Computed values

## K6Na3GaSb4 (P6_3/mmc), Ga-on-Na antisite defect (GaNa)
r2SCAN+rVV10 with HSE06 band edges results
remark: further charges may be stable
transition level above valence band (+2/+1): 0.55 eV
transition level below conduction band (+2/+1): 0.83 eV
transition level above valence band (+1/0): 0.63 eV
transition level below conduction band (+1/0): 0.75 eV

## Ta2O3(TeO3)2 (P2_1/c), Tb incorporated on the Te sublattice (TbTe), Wyckoff site 4e at 0.46, 0.06, 0.83, growth conditions giving the lowest defect formation energy
r2SCAN with HSE06 band edges results
formation energy with Fermi level in mid gap: 1.99 eV

## antipovite (Cu5O2(PO4)2), (0 0 1)-oriented surface, 2 O termination above Cu, from the bulk band edges
DFT-HSE06 results
ionization potential: 8.0 eV

## Cd2ZnSe3 (Imm2), Li incorporated on the Cd sublattice (LiCd), optimal growth conditions for forming the defect
r2SCAN+rVV10 with HSE06 band edges results
remark: further charges may be stable
formation energy with Fermi level in mid gap: 0.27 eV

## HfGe2O6 (C2/c), (110) surface, ending in GeO2 over O
DFT-r2SCAN results
computed gap at face: 4.02 eV

## LaNiSi2 (Cmcm)
DFT-r2SCAN results
nearest neighbours (Ni–Si): 2.34 Å
nearest neighbours (La–Si): 3.13 Å

## SrCaN (R3m)
r2SCAN+rVV10 results
computed layer band gap: 0.00 eV

## pre-perovskite lead(II) titanate (I4/m), interstitial Pb (Pb_i)
r2SCAN with HSE06 band edges results
remark: further charges may be stable
zero phonon line (hole capture at charge +1): 2.22 eV
relaxation energy (hole capture at charge +1): 0.43 eV
mean phonon energy (hole capture at charge +1): 41 meV
lower bound on the Huang Rhys factor (hole capture at charge +1): 10.3
classical barrier to nonradiative capture (hole capture at charge +1): 1.90 eV
emission peak if radiative (hole capture at charge +1): 1.80 eV